First-principles data

Task: estimate the PBEsol on HSE06 geometries result for Ge on Al's site next to a vacancy of N in wurtzite AlN (space group P63mc) (charge +1, spin 1/2, about Cs symmetry, nucleus: Al with 4 N at 1.88 to 1.90 Å, 6.17 Å from the atom with the most spin, mean of 2 alike) (remark: the isotropic part lacks core polarization).
Answer: ²⁷Al Fermi contact coupling A_iso 11.6 MHz and ²⁷Al anisotropic hyperfine constant b (A∥ = a + 2b) 1.32 MHz

Q: What does ωB97M-V//r2SCAN+rVV10 give for the ligand transfer F* + SiCl2(CH3)2 → Cl* + SiFCl(CH3)2, which hands Cl to a top Pb atom (originally bonded to 7 F) on β-phase PbF2(111) (1.35 nm² cell) (remark: not checked against measurements)?
A: The ΔE_ads before reaction (negative if bound) is -0.69 eV.

Task: estimate the r²SCAN result for Se on O's site in α-quartz GeO2 (space group P3121) (remark: this charge state isn't settled).
Answer: r_min(Se–Ge), charge state q = +1 2.36 angstrom, Se displacement from the ideal lattice site, charge state +1 0.72 angstrom, r_min(Se–Ge), charge state q = 0 2.26 angstrom and Se displacement from the ideal lattice site, charge state 0 0.70 angstrom

Task: estimate the r2SCAN+rVV10 result for a neutral Te atom on Si's site in clean Si(001)-2×1 covered by a two-atomic-layer Ge overlayer (2.36 nm² cell) (remark: includes a rearrangement of the surface).
Answer: average Te–host bond length, third atomic layer, beneath a dimer row 2.76 angstrom

Q: What does RPBE on rescaled rev-vdW-DF2 geometries give for B substituting for one Ti atom at a depth of 5.1 Å in Si/Ti-terminated TiSi(210) (axes b < c < a, B relaxes off the site) (remark: the same calculation in rev-vdW-DF2 missed its lab check on pure metals)?
A: The E_subst for B replacing Ti, with μ(B) = E(BH3, gas) − (3/2)E(H2, gas) and μ(Ti) = E(solid Ti) per atom is 2.91 eV.

Task: estimate the r2SCAN+rVV10 result for the reaction Nb-O + CH3OH → Nb-OCH3 + H-O of one molecule with one Nb-O bond in non-crystalline Nb2O5 (at one 1.83 Å bond picked as typical, with the attacked Nb bonded to 5 O, and the leaving O to 2 Nb at an angle of 136° to the bond, in the product) (remark: a learned potential made the glass; other bonds change too; the attacked bond doesn't fully break; the search may have missed a lower form).
Answer: interatomic distance from the attacked Nb center to the leaving-group O 2.04 angstrom, distance between the attacked Nb and the O of the molecule 2.27 angstrom, distance between the O of the molecule and the transferred H 2.48 angstrom and O(leaving)–H(transferred) distance 0.99 angstrom

Q: What does r2SCAN on HSE06 geometries give for the Si_C–Ti_Si complex in 4H-carborundum (4H polytype, charge -1, spin 1/2, on the quasi-cubic site of C and the quasi-cubic site of Si, about Cs symmetry, nucleus: C with 4 Si at 1.87 to 1.89 Å, 3.99 Å from the atom with the most spin, mean of 2 alike) (remark: a mean over unlike nuclei or directions)?
A: The net spin within the atom's Voronoi cell is 0.014 electrons.

Task: estimate the r²SCAN result for α-In2Se3-type monolayer AlInTe3 (Te-Al-Te-In-Te, bottom to top) (the polar form is the one with its fourfold metal below, in the reversed form with its fourfold metal above, on the polar form's lattice) (remark: not checked against measurements).
Answer: valence band maximum with respect to the top-surface vacuum level -4.910 eV and conduction band minimum relative to the top vacuum level -3.574 eV

Q: What does r2SCAN+rVV10 give for a single F atom interacting with a perfect free-standing monolayer of 1H-WSe2 (at the transition state for passing through)?
A: The highest harmonic wavenumber of the guest with the sheet frozen is 335 cm-1, the harmonic wavenumber ν̃ of the 2nd highest guest mode (rigid membrane) is 324 cm-1 and the harmonic vibrational frequency of the guest, 3rd highest, sheet atoms fixed, negative = imaginary is -227 cm-1.

Q: What does TASK on r2SCAN geometries give for α-phase Ga2O3 (space group R-3c) with 6.25% of the Ga atoms replaced by Ce (2.6×10²¹ cm⁻³) (periodic array of neutral dopants, at the undoped r2SCAN lattice, no spin-orbit coupling) (remark: not checked against measurements; dopant states pin the Fermi level, so the carrier count is an estimate)?
A: The ΔE_CBM (doped minus undoped, host cores aligned) is 0.225 eV, the fraction of spectral weight preserved at the conduction band edge is 78 %, the Ce contribution to the conduction band minimum is 4.6 % and the minority-spin CBM minus majority-spin CBM is 0.028 eV.

Q: What does r²SCAN give for an In atom (bonded to 6 O; to 5 O without the defect; 3.70 Å from the defect) at an O vacancy (charge +2; the missing O was bonded to 4 In and 1 Zn; nearest metals Zn at 2.3 Å, In at 2.4 Å, In at 2.4 Å, In at 2.5 Å and In at 2.8 Å) in amorphous indium zinc oxide with an atomic In:Zn ratio of 2:1 (remark: not checked against measurements; a learned potential made the glass; includes a lasting rearrangement of the glass; without the cell's charged background, about 0.2 eV higher per unit of positive charge; with the core hole its sign may differ)?
A: The initial-state In 1s core-level binding energy shift relative to the In average in the defect-free film is 0.01 eV and the In 1s binding energy shift in the initial-state approximation, relative to the same atom without the defect is -0.08 eV.

Task: estimate the r²SCAN result for Ru substituting for Mo at the coincidence interface of tetragonal MoSi2(110) with Ti-terminated TiN(111) (one solute atom per 0.71 nm², matched at 4:9 surface cells, rotated by 0.1°, TiN strained by 0.9% and 0.6%) (remark: not checked against measurements; an idealized interface, with no sites tried inside the TiN; the conductor would break within itself first).
Answer: substitutional-solute segregation energy to the MoSi2 fracture surface from bulk MoSi2 (negative for favorable segregation) -1.66 eV